With PET-OMAD-S (machine-learned potential), we obtain for antiperovskite La3InN a formation energy of -0.9 eV per atom. Calculations on YOsH6 (R-3m) with SCAN+rVV10 yield a formation energy of -0.2 eV per atom. Calculations on the tantalum tungsten molybdenum phosphide TaWMoP3 (R3) with r2SCAN+D3(BJ)-ATM yield a formation energy of -0.7 eV per atom. With TM, we obtain for LaAlB2O6 (R-3) a formation energy of -3.0 eV per atom. With WC, we obtain for LaHTeS (Pm) a formation energy of -1.1 eV per atom. Calculations on the chromium boride CrB3 (R-3m) with r2SCAN+rVV10 (remark: doubtful: it includes the strain energy of another functional's geometry) yield a formation energy of -0.2 eV per atom. With r2SCAN, we obtain for ScZnGaAl (Pmmm) a formation energy of -0.5 eV per atom. Calculations on Zn3SnTe4 (I-42m) with PET-OMat-S (machine-learned potential) yield a formation energy of -0.3 eV per atom. With r2SCAN, we obtain for ScBr2I (Cmcm) a formation energy of -1.9 eV per atom. With r2SCAN, we obtain for PtRh3Cu2Al6 (I4mm) a formation energy of -0.8 eV per atom. Calculations on Cs3La3S3Te2Se (Cm) with SevenNet-0 (machine-learned potential) yield a formation energy of -1.8 eV per atom. Calculations on LaLuCu2O2Se2 (P4mm) with MACE-MPA-0 (machine-learned potential) yield a formation energy of -2.0 eV per atom. Calculations on Ti3Pt2PdCu2Al (Amm2) with PBEsol yield a formation energy of -0.6 eV per atom. With r2SCAN, we obtain for the lanthanum copper boride LaCu3B (Pm-3m) a formation energy of 0.0 eV per atom. With PET-OMat-S (machine-learned potential), we obtain for ordered YTa0.5Nb0.5Si (P-4m2) a formation energy of -0.6 eV per atom. Calculations on the vanadium molybdenum gallium carbide VMo3Ga2C2 (P3m1) with LDA (remark: doubtful: it includes the strain energy of another functional's geometry) yield a formation energy of -0.3 eV per atom. With PBEsol, we obtain for SrSiSO6 (P312) a formation energy of -2.2 eV per atom. Calculations on the silver sodium tin bromide AgNaSn2Br6 (R3) with r2SCAN+D3(BJ) (remark: doubtful: it includes the strain energy of another functional's geometry) yield a formation energy of -1.1 eV per atom. With PET-OMat-S+D3(BJ) (machine-learned potential), we obtain for ordered In0.25Al0.25Ga0.5Te0.25Se0.75 (Cm) a formation energy of -0.5 eV per atom. With SCAN+rVV10, we obtain for the cesium silver osmium oxide CsAgOsO4 (I-4) (remark: doubtful: it includes the strain energy of another functional's geometry) a formation energy of -1.0 eV per atom. Calculations on the manganese hafnium fluoride MnHfF6 (Fm-3m) with r2SCAN yield a formation energy of -3.6 eV per atom. Calculations on HfPdAgSi2 (I-4m2) with LAK yield a formation energy of -0.2 eV per atom. Calculations on ordered VMo0.75W0.25 (Fmmm) with r2SCAN+SOC yield a formation energy of -0.1 eV per atom. With vdW-DF3-opt2, we obtain for SnW4S3Se7 (P3m1) a formation energy of -0.3 eV per atom. Calculations on In3GaAs3Bi (R3m) with PET-OMat-S (machine-learned potential) yield a formation energy of -0.2 eV per atom. Calculations on Y3SbTe2 (Immm) with LDA yield a formation energy of -1.4 eV per atom. With PET-OMat-S (machine-learned potential), we obtain for the gold gallium telluride AuGaTe2 (I-42d) a formation energy of -0.2 eV per atom. Calculations on the Zr-Sn compound ZrSn2 (I4/mcm) with PET-MAD-S 1.6 (machine-learned potential) (remark: doubtful) yield a formation energy of -0.3 eV per atom. With r2SCAN, we obtain for Bi3SbS3Te3 (Pm) (remark: doubtful: it includes the strain energy of another functional's geometry) a formation energy of -0.3 eV per atom. With PBEsol+D3, we obtain for NaAlSnPbO6 (R3) (remark: doubtful: it includes the strain energy of another functional's geometry) a formation energy of -1.9 eV per atom. Calculations on the Ti-Ni-Al compound TiNiAl2 (P4/mmm) with RPA@r2SCAN yield a formation energy of -0.5 eV per atom. Calculations on NaIrSSe (R3m) with PET-OMAD-S (machine-learned potential) yield a formation energy of -0.7 eV per atom.